{"compound": "amorphous SiO2 with 4.1 OH per nm²", "system": "band of the rock of CH3 bonded to N (mixed with the rock of CH3 bonded to C; the higher in wavenumber of 2 such; 3 modes per cell) at the reacting site before the step O-H* + O-Hf(NEtMe)3* → (O)2Hf(NEtMe)2* + HNEtMe (earlier: Hf(NEtMe)4 binds at O-H and loses NEtMe as HNEtMe), 1.5 nm² cell", "method": "DFT (PBEsol)", "remark": "not checked against measurements; one small patch, and a learned potential made the glass; rough, from few k-points", "infrared intensity per cell, sum of the two in-plane polarizations [km/mol]": 190}
{"compound": "cubic boron monophosphide", "system": "F_P, charge state -1, 1 unpaired electron, off-center F", "method": "r²SCAN + T-matrix", "remark": "not checked against measurements; leaves out scattering by the defect's spin or reorientation", "lowest resonance frequency in phonon scattering from the phase shifts, including broad resonances [THz]": 4.7}
{"compound": "CuBe", "space_group": "Pm-3m", "system": "in tension along [111], other stresses relaxed", "method": "DFT (r2SCAN)", "remark": "past the first instability in r2SCAN", "strain energy at 12.5% tensile strain [meV/atom]": 104.0, "strain energy at 15% tensile strain [meV/atom]": 139.4, "strain energy at 17.5% tensile strain [meV/atom]": 176.7, "strain energy at 20% tensile strain [meV/atom]": 215.1, "strain energy at 22.5% tensile strain [meV/atom]": 253.5, "strain energy at 25% tensile strain [meV/atom]": 292.1}
{"compound": "a single O adatom on bare ZrN(100)", "method": "rev-vdW-DF2", "remark": "the same calculation in r2SCAN+rVV10 missed its lab check on barriers; the program warned about an electronic state", "activation energy for adatom hopping along the easiest direction [eV]": 0.300}
{"compound": "interstitial W atom in normal-density a-SiO₂ generated by bond switching", "system": "most stable site in each amorphous cell, cell-averaged", "method": "DD-PBE0 on r²SCAN geometries", "remark": "not checked against measurements; the glass is a bond-switching model; this method may prefer other sites", "(+2/+1) CTL above the VBM [eV]": 5.57, "(+1/0) CTL above the VBM [eV]": 6.29}
{"compound": "an intermediate of the gas-phase ligand exchange Mo((CH3)3CN)2(N(CH3)2)2 + AlH(CH3)2 → MoH((CH3)3CN)2(N(CH3)2) + Al(N(CH3)2)(CH3)2", "system": "singlet, with both the old and the new bonds", "method": "PW6B95-D3(BJ)//ωB97X-D3(BJ)", "remark": "not checked against measurements", "relative enthalpy at 298 K (vs. separated reactants) [kJ/mol]": -146.3}
{"compound": "HfO₂ (amorphous, surface OH: 6.7 nm⁻²)", "system": "band of the bend of OH bonded to two Hf (the 2nd highest in wavenumber of 5 such; one mode per cell) at the reacting site before the step O-H* + MoO2Cl2 → O-MoO2Cl* + HCl, simulation cell of 1.2 nm²", "method": "DFT (PBEsol)", "remark": "such values missed their lab check in r2SCAN+rVV10; one small patch, and a learned potential made the glass", "harmonic vibrational frequency [cm-1]": 773}
{"compound": "the reactant complex of the gas-phase ligand exchange WO2Cl2 + Ga(CH3)3 → WO2(CH3)Cl + Ga(CH3)2Cl", "system": "singlet", "method": "PBE0-D3(BJ)//ωB97X-D3(BJ)", "remark": "not checked against measurements", "relative enthalpy at 298 K (vs. separated reactants) [kJ/mol]": -20.1}
{"compound": "h-BN", "space_group": "P63/mmc", "system": "Be on B's site next to a vacancy of N, at the measured lattice, charge +2, atom: Be with 3 N at 1.56 to 1.89 Å, part of the defect", "method": "HSE06 ΔSCF on r²SCAN geometries", "remark": "such values missed their lab check, which had only other elements", "Be 1s binding energy minus that of beryllium substituting for boron in charge state -1 [eV]": 5.22}
{"compound": "α-aluminum(III) oxide", "space_group": "R3̄c, no. 167", "system": "(Ga_Al–C_O) defect complex, charge +1, spin 1/2, about C1 symmetry, nucleus: Ga with 5 O at 1.89 to 2.11 Å and 1 C at 2.01 Å, part of the defect, 2.01 Å from the atom with the most spin", "method": "DD-PBE0 on HSE06 geometries", "remark": "this charge is never the stable one", "⁶⁹Ga nuclear quadrupole coupling eQV_zz/h [MHz]": -28.3, "spin-up minus spin-down electron count in the atom's Voronoi cell [electrons]": 0.028}
{"compound": "Mo(C₆H₆)₂(a) → Mo(C₆H₆)(a) + C₆H₆(a) on Mo(110) precovered with 9.1 × 10¹⁴ CO/cm²", "system": "A = 1.75 nm²", "method": "harmonic transition-state theory on optB88-vdW//rev-vdW-DF2", "remark": "the same calculation in rev-vdW-DF2 missed its lab check on clean surfaces' barriers; the program warned about an electronic state; the barrier may be too high, as the path starts above the reactants' lowest state; the path may rise further; only an estimate, as no saddle converged; may be too fast, as any rise to the separated fragments isn't counted", "log10(k_f/s⁻¹) at 200 °C": 2.9, "log10(k_f/s⁻¹) at 300 °C": 4.5, "log10(k_f/s⁻¹) at 400 °C": 5.7}
{"compound": "reactant complex of the gas-phase protolysis Cu(iPr-amd) + HN(CH3)2 → Cu(N(CH3)2) + HiPr-amd", "system": "singlet; HiPr-amd: N,N'-diisopropylacetamidine, iPr-amd: N,N'-diisopropylacetamidinate", "method": "ωB97M-V//ωB97X-D3(BJ)", "remark": "not checked against measurements", "relative enthalpy at 298 K (vs. separated reactants) [kJ/mol]": -126.9}
{"compound": "interstitial F in a stack of amorphous HfO2 and amorphous SiO2 between TiN(001) electrodes with 1.7 more O per nm²", "system": "11.1 Å from the electrode's outer plane at interface 1 (with the amorphous HfO2) and 1.1 Å from the boundary between the oxides, in the amorphous HfO2, 8.6×10¹³ per cm²", "method": "DFT (r2SCAN)", "remark": "one site in one model; includes a wider rearrangement of the stack; only one void was searched; not checked against measurements", "formation energy with E_F at the electrode Fermi level, relative to F₂ molecules [eV]": -4.25}
{"compound": "amorphous phase of In-Ga-Zn-O with 1:4:1 cation stoichiometry", "system": "Zn atom (bonded to 4 O at 1.92 to 2.24 Å), quenched, defect-free, sample ID 6", "method": "r²SCAN with semicore states", "remark": "such values missed their lab check; a learned potential made the glass", "C_Q(⁶⁷Zn) [MHz]": 50.1}
{"compound": "Ga(C₂H₅)₃ + CF₃ → Ga(C₂H₄)(C₂H₅)₂ + CHF₃ (abstraction, gas phase)", "method": "PW6B95-D3(BJ)//ωB97X-D3(BJ)", "remark": "the same calculation in ωB97M-V missed its lab check on activation energies", "298 K activation enthalpy for the doublet channel measured from the separated-reactant asymptote [kJ/mol]": 15.2}
{"compound": "gold in place of an ruthenium atom in amorphous Ru₅₀Ti₅₀", "system": "avg. over sites", "method": "DFT (r2SCAN)", "remark": "a learned potential made the glass", "q_Bader(Au) [e]": -1.33, "Bader volume of Au [Å3]": 21.7, "magnetic moment on Au [Bohr magnetons]": 0, "distance between Au and the closest atom [angstrom]": 2.63}